Calculated properties

compound	case	theory	remark	log10 k (s⁻¹) for barrier crossing from the adsorbed state, 800 °C	log10 k (s⁻¹) for barrier crossing from the adsorbed state, 1000 °C
H-terminated Si(001)-(2×1) except at the reaction site	reaction Si2H6(g) → Si2H5* + H* (dissociative adsorption) at the two atoms of one dimer (bare Si and bare Si), periodic surface cell, 2.36 nm²	transition-state theory on rev-vdW-DF2//r²SCAN+rVV10	r2SCAN+rVV10 missed its lab check on barriers	11.4	11.5